DFT results

r²SCAN gives LaPdAg (Pnma) an electrons per atom (filled shells, La 5d) of 2.1, a band centre from the Fermi level (filled shells, La 5d) of -2.34 eV, an electrons per atom (filled shells, La 4f) of 0.2, a band centre from the Fermi level (filled shells, La 4f) of -2.38 eV, an electrons per atom (filled shells, Pd 4d) of 9.3 and a band centre from the Fermi level (filled shells, Pd 4d) of -3.17 eV.

r²SCAN gives GaBiO$_3$ (P2$_1$/c) a gap slope with pressure of 94.3 meV/GPa, a computed gap slope with log volume of -3.97 eV, a computed least direct gap slope with log volume of -2.57 eV and a hydrostatic bulk modulus of 42.1 GPa.

r²SCAN predicts that PdRh$_4$V$_3$ (Pmma) has a mean Bader basin volume (V) of 9.8 Å³, a mean Bader basin volume (Rh) of 16.2 Å³ and a mean Bader basin volume (Pd) of 14.7 Å³.

r2SCAN+rVV10 gives PtRb$_2$Cl$_4$F$_2$ (I4/mmm) a hole mass (in the ab plane) of 2.0 m_e and a hole mass (along c) of 22 m_e.

r²SCAN gives ordered K$_{0.5}$Na$_{0.5}$PaO$_3$ (R3) an energy above hull of 25 meV/atom, a cohesive energy of 6.49 eV/atom, a density of 6.57 g/cm³ and a formation energy with spin-orbit coupling of -3.339 eV/atom.

r2SCAN+rVV10 gives Ti$_3$CrTe$_8$ (R-3m) a volume of 28 Å³ per atom.

r2SCAN+U predicts that Mn4(PO4)3 (Cc) has a computed band gap of 0.5 eV.

r²SCAN predicts that Ru$_6$Mo$_2$B (Fm-3m) has a shear modulus of 162 GPa, a Young's modulus of 413 GPa, a Poisson ratio of 0.27, a density of 11.2 g/cm³, a hydrostatic bulk modulus of 304 GPa and a universal anisotropy index of 0.05.

r²SCAN predicts that Y$_5$LaSe$_6$ (C2/m) has a mean Bader charge (La) of 1.44 e, a mean Bader charge (Y) of 1.70 e and a mean Bader charge (Se) of -1.66 e.

r2SCAN+rVV10 gives Sr2RhCu (R3m) a mean Bader basin volume (Sr) of 34.8 Å³, a mean Bader basin volume (Rh) of 31.5 Å³ and a mean Bader basin volume (Cu) of 21.2 Å³.

r2SCAN+U gives monoclinic Ba1 Ca1 Fe4 O7 (Cc, monoclinic) a density of 4.67 g/cm³.

r2SCAN+rVV10 gives La$_6$AsTe$_5$ (C2/m) a volume of 33 Å³ per atom.